First-principles data

According to DFT-PBE, Sb substituting for Te (site 4 of 4) in Cd5SeTe4 [R3m] (25% Sb) (remark: doubtful) has a total magnetic moment per cell of 0.168 μ_B and a max. atomic spin moment ms of 0.053 μ_B.
At the HSE06@PBE level, the (11-20) surface plane of rhombohedral KBrF6 [R-3] (11.3 Å thick film) shows a calculated band-gap energy of 5.04 eV.
According to optB88-vdW, a two-dimensional crystal of rhombohedral Hf2ZrS6 [R-3] (2-layer-thick film) has a cleavage energy of 0.41 J/m².
At the SevenNet-l3i5 (machine-learned potential) level, trigonal NbNBr [P3m1] (remark: doubtful: it includes the strain energy of another functional's geometry) shows a ΔHf of -0.50 eV/atom.